According to DFT (r2SCAN), tetragonal Ni₉Cr₂Mo [No. 123] has a bulk resistivity times mean free path along the axis where the product is largest of 22.3 ×10⁻¹⁶ Ω m² and a transport spin polarisation of 49 %.